Calculated properties

ScZr2ZnCu2Al3 (Amm2, orthorhombic) / PET-OMAD-S (machine-learned potential) / volume 16.6 Å³/atom